Task: estimate the r2SCAN+rVV10 result for the etch step (*Si)2(*SiH)SiF + HF(g) → (*Si)(*SiH)SiF2 + *SiH (HF breaking the Si-Si back bond; biaxially strained by +2%) on Si(100)-(2×1):H with one H per dimer atom (1.23 nm² surface cell) (remark: not checked against measurements).
Answer: adsorption energy ΔE_ads of the unreacted species (more negative = more strongly bound) -0.40 eV and product energy minus the sum of the isolated reactant energies -0.96 eV

Q: What does HSE06-D3(BJ)//r2SCAN+rVV10 with a ωB97M-V cluster correction give for the reaction O-H* + CoCp2 → O-Co(C5H5)* + CpH (first ligand exchange) on α-cristobalite SiO2(101) with 4.9 single silanols per nm² (1.63 nm² cell) (remark: not checked against measurements)?
A: The E_ads of the unreacted molecule (negative = bound) is -0.76 eV and the reaction energy to the adsorbed product state, referenced to the separated reactants, before desorption is -0.26 eV.